First-principles data

Calculations on LaIn7 [P4/mmm, tetragonal] with DFT-r2SCAN yield a K_0 of 48 GPa.
Calculations on MgTaB4 [P6/mmm, hexagonal] with DFT-PBE yield a mean atomic volume of 9.4 Å³ per atom.
Calculations on NiMnSe3 [P-3m1, trigonal] with r²SCAN+rVV10 yield a mean atomic volume of 18.4 Å³ per atom.
Calculations on CaYAlO4 [Aem2, orthorhombic] with DFT-r2SCAN yield a mean atomic volume of 11.2 Å³ per atom.
With DFT-r2SCAN, we obtain for PtAl2MoO6 [Cmmm] a heat of formation of -2.23 eV/atom.
With DFT-r2SCAN, we obtain for SrAuAs [P63/mmc, hexagonal] a net spin moment of 0.00 μB/atom.
Calculations on AgCdF4 [P21/c, monoclinic] with DFT-r2SCAN yield a net spin moment of 0.00 μB/atom.
With r²SCAN+U, we obtain for CrRuF7 [P21/m, monoclinic] a heat of formation of -2.36 eV/atom.